Hf$_{4}$ZrSe$_{10}$ in C2/m, two-dimensional structure, thickness 1 layer by rev-vdW-DF2 -> IP 5.69 eV
SrHOI in P6$_{3}$mc, (11$\bar{2}$0) facet, d$_{slab}$ = 4.2 Å by HSE06 -> IP 6.84 eV